DFT results

Formula; System; Method; Remark; Thermochemical threshold energy at 0 K [eV]
formation of the CF2⁺/C2F⁻ ion pair in electron collisions with free C3F3 molecules; parent molecule: trifluoropropargyl radical; ωB97M-V//ωB97X-D3(BJ); not checked against measurements; 12.17
gas-phase electron-impact dissociative ionization InCl2(NH3) + e⁻ → NH3⁺ + InCl2 + 2e⁻; -; B2GP-PLYP-D3(BJ)//ωB97X-D3(BJ); not checked against measurements; 10.92
Br⁻ + LuBr2⁺ ion-pair channel of gas-phase LuBr3 under electron impact; -; PBE0-D3(BJ)//ωB97X-D3(BJ); not checked against measurements; 8.14
F-loss channel forming SiCl3⁻ in DEA to gaseous SiFCl3; -; r2SCAN-D4//ωB97X-D3(BJ); not checked against measurements; 3.74